DFT results

At the r2SCAN level, LaGeSb in Cmcm shows a V/N of 27.4 Å³/atom.
At the r2SCAN level, K2PtP4 in C2/m shows a ΔHf of -0.52 eV/atom.